Computed values

Within r²SCAN, MgCdPd3Si [R3m] is found to have a cell parameter a of 5.467 angstrom, a c lattice constant of 11.24 angstrom, a crystal density of 8.287 g/cc, an average nearest-neighbor distance of 2.567 angstrom and a Mg–neighbour distance averaged over the 16 closest atoms of 3.073 angstrom.

Within rigid-ion Morse (force field), SnGeSiO6 [P312] (-3% biaxial strain in the (0001) plane) (remark: without LO-TO splitting) is found to have a highest optical phonon frequency at Γ of 944 cm-1.